Calculated properties

[Boltzmann equation in PET-MAD, on a structure that the potential relaxed and DFT didn't] RbYF4 (P4/mmm, #123), temperature: 300: wave-like tunneling fraction of κ_L at room temperature from the Boltzmann transport equation with a machine learning potential = 7.00 %, fractional four-phonon scattering rate Γ_4/Γ_tot of heat-carrying phonons at room temperature from the Boltzmann transport equation (BTE) using an ML interatomic potential = 8.0 %, κ-weighted median phonon MFP (MLIP, BTE, 300 K) = 6.7 nm, a-axis lattice thermal conductivity at room temperature (BTE, machine-learned potential) = 4.77 W m⁻¹ K⁻¹, lattice thermal conductivity along the b axis at room temperature from the Boltzmann transport equation with a machine-learning potential = 4.77 W m⁻¹ K⁻¹, phonon thermal conductivity along the c axis at room temperature from the BTE with an ML potential = 3.24 W m⁻¹ K⁻¹
[Boltzmann equation in PET-MAD, on a structure that the potential relaxed and DFT didn't] Lu2Y2C3 (I2_13, #199), temperature: 300: wave-like tunneling fraction of κ_L at room temperature from the Boltzmann transport equation with a machine learning potential = 28.26 %, fractional four-phonon scattering rate Γ_4/Γ_tot of heat-carrying phonons at room temperature from the Boltzmann transport equation (BTE) using an ML interatomic potential = 21.4 %, κ-weighted median phonon MFP (MLIP, BTE, 300 K) = 2.8 nm, a-axis lattice thermal conductivity at room temperature (BTE, machine-learned potential) = 1.70 W m⁻¹ K⁻¹, lattice thermal conductivity along the b axis at room temperature from the Boltzmann transport equation with a machine-learning potential = 1.70 W m⁻¹ K⁻¹, phonon thermal conductivity along the c axis at room temperature from the BTE with an ML potential = 1.70 W m⁻¹ K⁻¹
[Boltzmann equation in PET-MAD, on a structure that the potential relaxed and DFT didn't] Cu3Co2GaO6 (R-3c, #167), temperature: 300: wave-like tunneling fraction of κ_L at room temperature from the Boltzmann transport equation with a machine learning potential = 1.23 %, fractional four-phonon scattering rate Γ_4/Γ_tot of heat-carrying phonons at room temperature from the Boltzmann transport equation (BTE) using an ML interatomic potential = 11.9 %, κ-weighted median phonon MFP (MLIP, BTE, 300 K) = 319.0 nm, a-axis lattice thermal conductivity at room temperature (BTE, machine-learned potential) = 34.10 W m⁻¹ K⁻¹, lattice thermal conductivity along the b axis at room temperature from the Boltzmann transport equation with a machine-learning potential = 34.10 W m⁻¹ K⁻¹, phonon thermal conductivity along the c axis at room temperature from the BTE with an ML potential = 41.75 W m⁻¹ K⁻¹
[Boltzmann equation in PET-MAD, on a structure that the potential relaxed and DFT didn't] CuCdPtGeO6 (Pmma, #51), temperature: 300: wave-like tunneling fraction of κ_L at room temperature from the Boltzmann transport equation with a machine learning potential = 3.12 %, fractional four-phonon scattering rate Γ_4/Γ_tot of heat-carrying phonons at room temperature from the Boltzmann transport equation (BTE) using an ML interatomic potential = 6.4 %, κ-weighted median phonon MFP (MLIP, BTE, 300 K) = 50.5 nm, a-axis lattice thermal conductivity at room temperature (BTE, machine-learned potential) = 11.85 W m⁻¹ K⁻¹, lattice thermal conductivity along the b axis at room temperature from the Boltzmann transport equation with a machine-learning potential = 18.38 W m⁻¹ K⁻¹, phonon thermal conductivity along the c axis at room temperature from the BTE with an ML potential = 7.68 W m⁻¹ K⁻¹
[Boltzmann equation in PET-MAD, on a structure that the potential relaxed and DFT didn't] LiCu2TaSe4 (P-42m, #111), temperature: 300: wave-like tunneling fraction of κ_L at room temperature from the Boltzmann transport equation with a machine learning potential = 1.30 %, fractional four-phonon scattering rate Γ_4/Γ_tot of heat-carrying phonons at room temperature from the Boltzmann transport equation (BTE) using an ML interatomic potential = 18.2 %, κ-weighted median phonon MFP (MLIP, BTE, 300 K) = 72.5 nm, a-axis lattice thermal conductivity at room temperature (BTE, machine-learned potential) = 6.09 W m⁻¹ K⁻¹, lattice thermal conductivity along the b axis at room temperature from the Boltzmann transport equation with a machine-learning potential = 6.09 W m⁻¹ K⁻¹, phonon thermal conductivity along the c axis at room temperature from the BTE with an ML potential = 2.41 W m⁻¹ K⁻¹
[Boltzmann equation in PET-MAD, on a structure that the potential relaxed and DFT didn't] KMgGaAl2P4 (R3m, #160), temperature: 300: wave-like tunneling fraction of κ_L at room temperature from the Boltzmann transport equation with a machine learning potential = 1.50 %, fractional four-phonon scattering rate Γ_4/Γ_tot of heat-carrying phonons at room temperature from the Boltzmann transport equation (BTE) using an ML interatomic potential = 10.4 %, κ-weighted median phonon MFP (MLIP, BTE, 300 K) = 28.9 nm, a-axis lattice thermal conductivity at room temperature (BTE, machine-learned potential) = 11.27 W m⁻¹ K⁻¹, lattice thermal conductivity along the b axis at room temperature from the Boltzmann transport equation with a machine-learning potential = 11.27 W m⁻¹ K⁻¹, phonon thermal conductivity along the c axis at room temperature from the BTE with an ML potential = 2.79 W m⁻¹ K⁻¹
[Boltzmann equation in PET-MAD, on a structure that the potential relaxed and DFT didn't] ZnBe4S5 (I-4), temperature: 300: wave-like tunneling fraction of κ_L at room temperature from the Boltzmann transport equation with a machine learning potential = 0.61 %, fractional four-phonon scattering rate Γ_4/Γ_tot of heat-carrying phonons at room temperature from the Boltzmann transport equation (BTE) using an ML interatomic potential = 4.1 %, κ-weighted median phonon MFP (MLIP, BTE, 300 K) = 248.2 nm, a-axis lattice thermal conductivity at room temperature (BTE, machine-learned potential) = 30.72 W m⁻¹ K⁻¹, lattice thermal conductivity along the b axis at room temperature from the Boltzmann transport equation with a machine-learning potential = 30.72 W m⁻¹ K⁻¹, phonon thermal conductivity along the c axis at room temperature from the BTE with an ML potential = 28.29 W m⁻¹ K⁻¹
[Boltzmann equation in PET-MAD, on a structure that the potential relaxed and DFT didn't] CuPdO2 (Pmmm), temperature: 300: wave-like tunneling fraction of κ_L at room temperature from the Boltzmann transport equation with a machine learning potential = 0.00 %, fractional four-phonon scattering rate Γ_4/Γ_tot of heat-carrying phonons at room temperature from the Boltzmann transport equation (BTE) using an ML interatomic potential = 10.0 %, κ-weighted median phonon MFP (MLIP, BTE, 300 K) = 66.8 nm, a-axis lattice thermal conductivity at room temperature (BTE, machine-learned potential) = 54.76 W m⁻¹ K⁻¹, lattice thermal conductivity along the b axis at room temperature from the Boltzmann transport equation with a machine-learning potential = 30.82 W m⁻¹ K⁻¹, phonon thermal conductivity along the c axis at room temperature from the BTE with an ML potential = 34.27 W m⁻¹ K⁻¹
[Boltzmann equation in PET-MAD, on a structure that the potential relaxed and DFT didn't] Ba2AuP (Fm-3m), temperature: 300: wave-like tunneling fraction of κ_L at room temperature from the Boltzmann transport equation with a machine learning potential = 11.14 %, fractional four-phonon scattering rate Γ_4/Γ_tot of heat-carrying phonons at room temperature from the Boltzmann transport equation (BTE) using an ML interatomic potential = 17.9 %, κ-weighted median phonon MFP (MLIP, BTE, 300 K) = 4.3 nm, a-axis lattice thermal conductivity at room temperature (BTE, machine-learned potential) = 1.21 W m⁻¹ K⁻¹, lattice thermal conductivity along the b axis at room temperature from the Boltzmann transport equation with a machine-learning potential = 1.21 W m⁻¹ K⁻¹, phonon thermal conductivity along the c axis at room temperature from the BTE with an ML potential = 1.21 W m⁻¹ K⁻¹
[Boltzmann equation in PET-OMat, on a structure that the potential relaxed and DFT didn't] GdAlB2O6 (R-3), temperature: 300: wave-like tunneling fraction of κ_L at room temperature from the Boltzmann transport equation with a machine learning potential = 7.01 %, fractional four-phonon scattering rate Γ_4/Γ_tot of heat-carrying phonons at room temperature from the Boltzmann transport equation (BTE) using an ML interatomic potential = 5.3 %, κ-weighted median phonon MFP (MLIP, BTE, 300 K) = 19.3 nm, a-axis lattice thermal conductivity at room temperature (BTE, machine-learned potential) = 6.49 W m⁻¹ K⁻¹, lattice thermal conductivity along the b axis at room temperature from the Boltzmann transport equation with a machine-learning potential = 6.49 W m⁻¹ K⁻¹, phonon thermal conductivity along the c axis at room temperature from the BTE with an ML potential = 6.50 W m⁻¹ K⁻¹
[Boltzmann equation in PET-OMat, on a structure that the potential relaxed and DFT didn't] Lu2Mn2O7 (Fd-3m), temperature: 300: wave-like tunneling fraction of κ_L at room temperature from the Boltzmann transport equation with a machine learning potential = 18.98 %, fractional four-phonon scattering rate Γ_4/Γ_tot of heat-carrying phonons at room temperature from the Boltzmann transport equation (BTE) using an ML interatomic potential = 15.4 %, κ-weighted median phonon MFP (MLIP, BTE, 300 K) = 13.2 nm, a-axis lattice thermal conductivity at room temperature (BTE, machine-learned potential) = 3.19 W m⁻¹ K⁻¹, lattice thermal conductivity along the b axis at room temperature from the Boltzmann transport equation with a machine-learning potential = 3.19 W m⁻¹ K⁻¹, phonon thermal conductivity along the c axis at room temperature from the BTE with an ML potential = 3.19 W m⁻¹ K⁻¹
[Boltzmann equation in PET-MAD, on a structure that the potential relaxed and DFT didn't] HgGa2GeP4 (I-42m, #121), temperature: 300, grain: 50: wave-like tunneling fraction of κ_L at room temperature from the Boltzmann transport equation with a machine learning potential = 0.57 %, fractional four-phonon scattering rate Γ_4/Γ_tot of heat-carrying phonons at room temperature from the Boltzmann transport equation (BTE) using an ML interatomic potential = 14.7 %, κ-weighted median phonon MFP (MLIP, BTE, 300 K) = 125.7 nm, a-axis lattice thermal conductivity at room temperature (BTE, machine-learned potential) = 12.62 W m⁻¹ K⁻¹, lattice thermal conductivity along the b axis at room temperature from the Boltzmann transport equation with a machine-learning potential = 12.62 W m⁻¹ K⁻¹, phonon thermal conductivity along the c axis at room temperature from the BTE with an ML potential = 10.39 W m⁻¹ K⁻¹
[Boltzmann equation in PET-MAD, on a structure that the potential relaxed and DFT didn't] CaZnO2 (Pnma, #62), temperature: 300: wave-like tunneling fraction of κ_L at room temperature from the Boltzmann transport equation with a machine learning potential = 13.46 %, fractional four-phonon scattering rate Γ_4/Γ_tot of heat-carrying phonons at room temperature from the Boltzmann transport equation (BTE) using an ML interatomic potential = 12.0 %, κ-weighted median phonon MFP (MLIP, BTE, 300 K) = 4.7 nm, a-axis lattice thermal conductivity at room temperature (BTE, machine-learned potential) = 3.35 W m⁻¹ K⁻¹, lattice thermal conductivity along the b axis at room temperature from the Boltzmann transport equation with a machine-learning potential = 5.65 W m⁻¹ K⁻¹, phonon thermal conductivity along the c axis at room temperature from the BTE with an ML potential = 2.92 W m⁻¹ K⁻¹
[Boltzmann equation in PET-MAD, on a structure that the potential relaxed and DFT didn't] Be4SeS3 (P-43m, #215), temperature: 300: wave-like tunneling fraction of κ_L at room temperature from the Boltzmann transport equation with a machine learning potential = 0.62 %, fractional four-phonon scattering rate Γ_4/Γ_tot of heat-carrying phonons at room temperature from the Boltzmann transport equation (BTE) using an ML interatomic potential = 4.0 %, κ-weighted median phonon MFP (MLIP, BTE, 300 K) = 180.5 nm, a-axis lattice thermal conductivity at room temperature (BTE, machine-learned potential) = 68.92 W m⁻¹ K⁻¹, lattice thermal conductivity along the b axis at room temperature from the Boltzmann transport equation with a machine-learning potential = 68.92 W m⁻¹ K⁻¹, phonon thermal conductivity along the c axis at room temperature from the BTE with an ML potential = 68.92 W m⁻¹ K⁻¹
[Boltzmann equation in PET-MAD, on a structure that the potential relaxed and DFT didn't] PbAl4Ti2O11 (P6_3mc, #186), temperature: 300: wave-like tunneling fraction of κ_L at room temperature from the Boltzmann transport equation with a machine learning potential = 23.81 %, fractional four-phonon scattering rate Γ_4/Γ_tot of heat-carrying phonons at room temperature from the Boltzmann transport equation (BTE) using an ML interatomic potential = 5.5 %, κ-weighted median phonon MFP (MLIP, BTE, 300 K) = 7.8 nm, a-axis lattice thermal conductivity at room temperature (BTE, machine-learned potential) = 4.09 W m⁻¹ K⁻¹, lattice thermal conductivity along the b axis at room temperature from the Boltzmann transport equation with a machine-learning potential = 4.09 W m⁻¹ K⁻¹, phonon thermal conductivity along the c axis at room temperature from the BTE with an ML potential = 1.81 W m⁻¹ K⁻¹
[Boltzmann equation in PET-MAD, on a structure that the potential relaxed and DFT didn't] CdGe14Se2 (P-3m1, #164), temperature: 300: wave-like tunneling fraction of κ_L at room temperature from the Boltzmann transport equation with a machine learning potential = 3.22 %, fractional four-phonon scattering rate Γ_4/Γ_tot of heat-carrying phonons at room temperature from the Boltzmann transport equation (BTE) using an ML interatomic potential = 13.1 %, κ-weighted median phonon MFP (MLIP, BTE, 300 K) = 42.7 nm, a-axis lattice thermal conductivity at room temperature (BTE, machine-learned potential) = 10.76 W m⁻¹ K⁻¹, lattice thermal conductivity along the b axis at room temperature from the Boltzmann transport equation with a machine-learning potential = 10.76 W m⁻¹ K⁻¹, phonon thermal conductivity along the c axis at room temperature from the BTE with an ML potential = 5.21 W m⁻¹ K⁻¹
[Boltzmann equation in PET-MAD, on a structure that the potential relaxed and DFT didn't] GaAl3N4 (P-43m, #215), temperature: 300, grain: 20: wave-like tunneling fraction of κ_L at room temperature from the Boltzmann transport equation with a machine learning potential = 0.80 %, fractional four-phonon scattering rate Γ_4/Γ_tot of heat-carrying phonons at room temperature from the Boltzmann transport equation (BTE) using an ML interatomic potential = 1.7 %, κ-weighted median phonon MFP (MLIP, BTE, 300 K) = 218.1 nm, a-axis lattice thermal conductivity at room temperature (BTE, machine-learned potential) = 119.24 W m⁻¹ K⁻¹, lattice thermal conductivity along the b axis at room temperature from the Boltzmann transport equation with a machine-learning potential = 119.24 W m⁻¹ K⁻¹, phonon thermal conductivity along the c axis at room temperature from the BTE with an ML potential = 119.24 W m⁻¹ K⁻¹
[Boltzmann equation in PET-MAD, on a structure that the potential relaxed and DFT didn't] MgAl2SiAs4 (I-4), temperature: 300: wave-like tunneling fraction of κ_L at room temperature from the Boltzmann transport equation with a machine learning potential = 0.27 %, fractional four-phonon scattering rate Γ_4/Γ_tot of heat-carrying phonons at room temperature from the Boltzmann transport equation (BTE) using an ML interatomic potential = 12.0 %, κ-weighted median phonon MFP (MLIP, BTE, 300 K) = 267.0 nm, a-axis lattice thermal conductivity at room temperature (BTE, machine-learned potential) = 36.43 W m⁻¹ K⁻¹, lattice thermal conductivity along the b axis at room temperature from the Boltzmann transport equation with a machine-learning potential = 36.43 W m⁻¹ K⁻¹, phonon thermal conductivity along the c axis at room temperature from the BTE with an ML potential = 31.40 W m⁻¹ K⁻¹
[Boltzmann equation in PET-MAD, on a structure that the potential relaxed and DFT didn't] Cs4RbSiBiAs2 (P2_1/m, #11), temperature: 300: wave-like tunneling fraction of κ_L at room temperature from the Boltzmann transport equation with a machine learning potential = 38.18 %, fractional four-phonon scattering rate Γ_4/Γ_tot of heat-carrying phonons at room temperature from the Boltzmann transport equation (BTE) using an ML interatomic potential = 22.0 %, κ-weighted median phonon MFP (MLIP, BTE, 300 K) = 3.6 nm, a-axis lattice thermal conductivity at room temperature (BTE, machine-learned potential) = 0.20 W m⁻¹ K⁻¹, lattice thermal conductivity along the b axis at room temperature from the Boltzmann transport equation with a machine-learning potential = 0.33 W m⁻¹ K⁻¹, phonon thermal conductivity along the c axis at room temperature from the BTE with an ML potential = 0.19 W m⁻¹ K⁻¹
[Boltzmann equation in PET-MAD, on a structure that the potential relaxed and DFT didn't] LuCuO2 (R-3m, #166), temperature: 300: wave-like tunneling fraction of κ_L at room temperature from the Boltzmann transport equation with a machine learning potential = 0.53 %, fractional four-phonon scattering rate Γ_4/Γ_tot of heat-carrying phonons at room temperature from the Boltzmann transport equation (BTE) using an ML interatomic potential = 10.7 %, κ-weighted median phonon MFP (MLIP, BTE, 300 K) = 88.7 nm, a-axis lattice thermal conductivity at room temperature (BTE, machine-learned potential) = 15.93 W m⁻¹ K⁻¹, lattice thermal conductivity along the b axis at room temperature from the Boltzmann transport equation with a machine-learning potential = 15.93 W m⁻¹ K⁻¹, phonon thermal conductivity along the c axis at room temperature from the BTE with an ML potential = 17.56 W m⁻¹ K⁻¹
[Boltzmann equation in PET-MAD, on a structure that the potential relaxed and DFT didn't] K5InSe4 (Pbca, #61), temperature: 300: wave-like tunneling fraction of κ_L at room temperature from the Boltzmann transport equation with a machine learning potential = 52.80 %, fractional four-phonon scattering rate Γ_4/Γ_tot of heat-carrying phonons at room temperature from the Boltzmann transport equation (BTE) using an ML interatomic potential = 10.2 %, κ-weighted median phonon MFP (MLIP, BTE, 300 K) = 11.8 nm, a-axis lattice thermal conductivity at room temperature (BTE, machine-learned potential) = 0.38 W m⁻¹ K⁻¹, lattice thermal conductivity along the b axis at room temperature from the Boltzmann transport equation with a machine-learning potential = 0.41 W m⁻¹ K⁻¹, phonon thermal conductivity along the c axis at room temperature from the BTE with an ML potential = 0.39 W m⁻¹ K⁻¹
[Boltzmann equation in PET-MAD, on a structure that the potential relaxed and DFT didn't] KYTe2 (R3m, #160), temperature: 300: wave-like tunneling fraction of κ_L at room temperature from the Boltzmann transport equation with a machine learning potential = 2.13 %, fractional four-phonon scattering rate Γ_4/Γ_tot of heat-carrying phonons at room temperature from the Boltzmann transport equation (BTE) using an ML interatomic potential = 9.7 %, κ-weighted median phonon MFP (MLIP, BTE, 300 K) = 17.8 nm, a-axis lattice thermal conductivity at room temperature (BTE, machine-learned potential) = 3.45 W m⁻¹ K⁻¹, lattice thermal conductivity along the b axis at room temperature from the Boltzmann transport equation with a machine-learning potential = 3.45 W m⁻¹ K⁻¹, phonon thermal conductivity along the c axis at room temperature from the BTE with an ML potential = 1.59 W m⁻¹ K⁻¹
[Boltzmann equation in PET-OMat, on a structure that the potential relaxed and DFT didn't] BaFeN3 (Cmcm, #63), temperature: 300: wave-like tunneling fraction of κ_L at room temperature from the Boltzmann transport equation with a machine learning potential = 4.39 %, fractional four-phonon scattering rate Γ_4/Γ_tot of heat-carrying phonons at room temperature from the Boltzmann transport equation (BTE) using an ML interatomic potential = 9.6 %, κ-weighted median phonon MFP (MLIP, BTE, 300 K) = 12.5 nm, a-axis lattice thermal conductivity at room temperature (BTE, machine-learned potential) = 6.15 W m⁻¹ K⁻¹, lattice thermal conductivity along the b axis at room temperature from the Boltzmann transport equation with a machine-learning potential = 2.57 W m⁻¹ K⁻¹, phonon thermal conductivity along the c axis at room temperature from the BTE with an ML potential = 4.31 W m⁻¹ K⁻¹
[Boltzmann equation in PET-MAD, on a structure that the potential relaxed and DFT didn't] Sr2CaPbSc2Ga2O10 (P1, #1), temperature: 300: wave-like tunneling fraction of κ_L at room temperature from the Boltzmann transport equation with a machine learning potential = 46.45 %, fractional four-phonon scattering rate Γ_4/Γ_tot of heat-carrying phonons at room temperature from the Boltzmann transport equation (BTE) using an ML interatomic potential = 11.1 %, κ-weighted median phonon MFP (MLIP, BTE, 300 K) = 1.9 nm, a-axis lattice thermal conductivity at room temperature (BTE, machine-learned potential) = 1.54 W m⁻¹ K⁻¹, lattice thermal conductivity along the b axis at room temperature from the Boltzmann transport equation with a machine-learning potential = 1.51 W m⁻¹ K⁻¹, phonon thermal conductivity along the c axis at room temperature from the BTE with an ML potential = 1.49 W m⁻¹ K⁻¹